Simulation summary

Calculations on LiVO2 (space group No. 36) with r2SCAN+U yield a calculated density of 4.07 g/cm3 and a formation energy ΔE_cp relative to the most competing phases of 38 meV atom⁻¹. When LiVO2 (R-3m) is measured, the density is 4.4 g/cm³.